Computed values

Q: What does r2SCAN meta-GGA give for Cu2HgIn2S5 [Cm]?
A: The C44 is 30.9 GPa, the C55 is 28.6 GPa, the C66 is 14.7 GPa, the C15 is -3.0 GPa, the C25 is -3.8 GPa and the C35 is 10.7 GPa.